Computed values

r²SCAN+rVV10 run on cubic Nb(110) grown on orthorhombic ScAlO3(100) (remark: this method failed a lab check: work of separation) finished: work of separation (WoS) = 2.18 J m-2
r²SCAN+rVV10 run on cubic Ag(111) grown on monoclinic GdNbO4(22-1), coincidence cell 4 (remark: this method failed a lab check: work of separation) finished: work of separation (WoS) = 0.794 J m-2
r²SCAN+rVV10 run on cubic Al(100) grown on cubic KMgF3(100) (remark: this method failed a lab check: work of separation) finished: work of separation (WoS) = 0.364 J m-2
a dielectric-dependent hybrid + spin-orbit coupling run on Sr0.5Pb0.5HfO3/PbHfO3 on PbHfO3(001) (remark: this method failed a lab check: barrier for electrons) finished: Ec(PbHfO3) - Ec(Sr0.5Pb0.5HfO3) = -0.841 eV
r²SCAN+rVV10 run on rhombohedral CaCN2(11-20) grown on tetragonal BaTiO3(110) finished: work of separation (WoS) = 1.29 J m-2, minimum atom–atom distance between film and substrate = 2.14 Å, interfacial dipole energy = -0.645 eV
r²SCAN+rVV10 run on hexagonal WB2(0001) grown on cubic CdTe(110) finished: minimum atom–atom distance between film and substrate = 2.68 Å, interfacial dipole energy = 0.892 eV
r²SCAN+rVV10 run on P4/mmm CoPt(001) on Fm-3m Au(100) finished: work of separation (WoS) = 3.54 J m-2, minimum atom–atom distance between film and substrate = 2.55 Å, contact potential difference Φ(CoPt) − Φ(Au) = -0.589 eV
r²SCAN+rVV10 run on orthorhombic GdGaO3(100) grown on orthorhombic GeSe(001), coincidence cell 2 finished: work of separation (WoS) = 0.751 J m-2, minimum atom–atom distance between film and substrate = 1.86 Å, interfacial dipole energy = -0.387 eV
r²SCAN+rVV10 with HSE06 band edges run on film of cubic YN(100) on cubic LiCl(100) finished: Ev(YN) - Ev(LiCl) = 2.11 eV, Ec(YN) - Ec(LiCl) = -4.72 eV
r²SCAN+rVV10 with HSE06 band edges run on Im-3m Ta(110) on P-3m1 MgCl2(0001) (remark: this method failed a lab check: a barrier's change between two metals on one substrate) finished: n-type SBH = 2.45 eV, p-type SBH = 4.55 eV
r²SCAN+rVV10 with HSE06 band edges run on 2D heterostructure SbI3/antimonene (remark: this method failed a lab check: barrier for holes) finished: Ev(antimonene) - Ev(SbI3) = 1.55 eV
r²SCAN+rVV10 run on RhTe2/single-layer GeSe contact finished: unrelaxed work of separation W_sep = 0.405 J m-2, vertical distance between the monolayer and the surface = 3.24 Å, WF of the contact = 5.17 eV, sheet-induced vacuum level shift = -0.268 eV
r²SCAN with HSE06 band edges run on a-Al2O3 with a CoV metal gate (remark: a learned potential made the glass; doubtful) finished: p-type SBH = 4.39 eV
r²SCAN+rVV10 run on cubic ThRh3(111) grown on hexagonal Pd2Si(0001) finished: work of separation (WoS) = 3.28 J m-2, minimum atom–atom distance between film and substrate = 2.27 Å, contact potential difference Φ(ThRh3) − Φ(Pd2Si) = -0.850 eV
r²SCAN+rVV10 run on Fm-3m Na2O(111) on P63/mmc WSe2(0001), fit 2 finished: work of separation (WoS) = 0.326 J m-2, minimum atom–atom distance between film and substrate = 2.94 Å, interfacial dipole energy = -1.15 eV
r²SCAN+rVV10 run on HfSeS on PtSTe finished: binding energy per unit area = 14.3 meV Å⁻², vertical distance between the layers = 3.58 Å, interface dipole potential step = 0.163 eV
HSE06 with spin-orbit coupling where it matters, at 300 K run on ordered Sn0.125Ge0.875Te (No. 160) finished: conduction-band DOS effective mass from HSE06 = 0.32 m_0
r²SCAN+rVV10 with HSE06 band edges run on film of cubic LiZnP(110) on cubic GaN(110) finished: Ev(LiZnP) - Ev(GaN) = 2.01 eV, Ec(LiZnP) - Ec(GaN) = 0.860 eV
r²SCAN+rVV10 with HSE06 band edges run on film of TiO2(110) (P42/mnm) on cubic TbNiSb(110) (remark: 4f levels left out) finished: Ev(TiO2) - Ev(TbNiSb) = -3.12 eV, Ec(TiO2) - Ec(TbNiSb) = -0.191 eV
r²SCAN+rVV10 run on cubic ZrRu(100) grown on cubic MgTe2(100) finished: minimum atom–atom distance between film and substrate = 2.68 Å, interfacial dipole energy = -1.24 eV
r²SCAN+rVV10 with HSE06 band edges run on cubic Au(100)/cubic BaSnO3(100) interface (remark: this method failed a lab check: a barrier's change between two metals on one substrate) finished: n-type SBH = 0.631 eV, p-type SBH = 1.95 eV
r²SCAN+rVV10 with HSE06 band edges run on film of tetragonal MgF2(101) on monoclinic ZnSiO3(100) finished: Ev(MgF2) - Ev(ZnSiO3) = -1.52 eV, Ec(MgF2) - Ec(ZnSiO3) = 2.56 eV
r²SCAN+rVV10 run on cubic Ag(100) grown on monoclinic Lu2Si2O7(110) finished: minimum atom–atom distance between film and substrate = 2.49 Å, interfacial dipole energy = 0.470 eV
r²SCAN+rVV10 with HSE06 band edges run on film of cubic InSb(110) on cubic SiGe(110) finished: Ev(InSb) - Ev(SiGe) = -0.0588 eV, Ec(InSb) - Ec(SiGe) = -0.978 eV